Calculated properties

r2SCAN meta-GGA predicts that garnet-type Ca$_3$Ga$_2$Ge$_3$O$_{12}$ has a ρ$_{calc}$ of 4.83 g cm⁻³, a signed distance to the hull of all other phases (positive above) of -47 meV per atom and a cohesion energy of 5.35 eV/atom.
r2SCAN meta-GGA gives PtAu15 (P-6m2) a bulk modulus K of 158 GPa.